First-principles data

At the r2SCAN on HSE06 geometries level, Mo in an interstitial position (Mo_{i}) in α-Al2O3 (R-3c) (charge +2, spin 1, about S6 symmetry, nucleus: O with 4 Al at 1.81 to 1.98 Å, 4.47 Å from the atom with the most spin, mean of 6 alike) shows an electric quadrupole interaction constant eQV_zz/h of O-17 of 2.11 MHz and a local spin population from Voronoi analysis of 0.001 electrons.